1. RhCo4 in I4/mmm, (110) surface, 3.6 Å film: r2SCAN density of states within about 0.2 eV of the Fermi energy 0.889 states/eV per atom, spin polarization near the Fermi level -63.84 %, max. atomic spin moment m$_{s}$ 2.118 μB
2. (100)-oriented monoclinic Ag$_{2}$Au$_{5}$ surface in C2/c, film thickness 12.8 Å: HSE06 density of states within about 0.2 eV of the Fermi energy 0.218 states/eV per atom
3. (001)-oriented tetragonal Al$_{2}$Cu$_{3}$Au surface in I4$_{1}$/amd, film thickness 5.7 Å: BEEF-vdW (remark: doubtful) density of states within about 0.2 eV of the Fermi energy 0.284 states/eV per atom
4. (100)-oriented tetragonal AlAgZr surface in I4mm, film thickness 10.6 Å: LDA density of states within about 0.2 eV of the Fermi energy 0.776 states/eV per atom